Compound, Symmetry, Case, Method, Density of states within about 0.4 eV of the Fermi level [states/eV per atom]
BaAuIn2Ge, I4mm, "neutral gold monovacancy, 25-atom cell", r²SCAN+SOC, 0.358
Ba2Au2SnAs, P-6m2, "neutral barium monovacancy, 24-atom cell", HSE06, 0.416
Nb3Rh, Pm-3n, "palladium at the niobium position, 1 in 24", GGA-PBEsol, 0.916
D022 vanadium trialuminide, I4/mmm, "ruthenium at the aluminum position (site 2 of 2), 1 in 27", GGA-PBEsol, 0.519
SnHfNb2S8, P2/m, -, rev-vdW-DF2, 0.426
SrCa2Au, P4/mmm, "nickel at the gold position, 1 in 8", GGA-PBEsol, 0.878
ZrTi6N7, I4/mmm, "carbon at the nitrogen position (site 1 of 4), 7.14% C", BEEF-vdW, 0.433
AgCu2Al, P4mm, -, BEEF-vdW, 0.262